Calculated properties

DFT-PBE predicts that Sr2VSnS6 [P-3m1] (at 4.5 GPa) has a density of states within about 0.2 eV of the Fermi level of 0.304 states/eV per atom, a spin polarisation near the Fermi level of 90.18 % and a largest spin moment on one atom of 1.068 μB. revPBE gives CoPt2Ni [Pmmm] (+3% biaxial strain in the (100) plane, other dimensions held) a density of states within about 0.2 eV of the Fermi level of 1.171 states/eV per atom, a mean Fermi velocity of 3.100 10⁵ m/s, a spin polarisation near the Fermi level of -61.83 % and a largest spin moment on one atom of 2.003 μB. DFT-r2SCAN gives CdRuPAs [R3m] a density of states within about 0.2 eV of the Fermi level of 0.683 states/eV per atom and a mean Fermi velocity of 4.281 10⁵ m/s. rev-vdW-DF2 predicts that MoSn2S6 [C2/m] (+1% uniaxial strain along [100]) has a density of states within about 0.2 eV of the Fermi level of 0.456 states/eV per atom, a spin polarisation near the Fermi level of 38.44 %, a largest spin moment on one atom of 0.498 μB, an energy relative to the unstrained cell of 0.774 meV/atom and a uniaxial stress, positive in tension of 1.225 GPa.